First-principles data

formula, symmetry, method, result
BaFe2O3(OH)2·9H2O, P-1, r2SCAN+U+rVV10, bulk elastic modulus 26 GPa
TeS4O14, P21/c, r2SCAN+D4, magnitude of the lattice energy 201.7 kJ/mol
AlLiSe6Zn4, P3, DFT-HSE06, computed energy band gap 2.95 eV
BF8Ta, C2/m, r2SCAN+rVV10, crystal density 4.29 g/cm³; formation energy with respect to competing phases 12 meV/atom; cohesive energy 5.46 eV atom⁻¹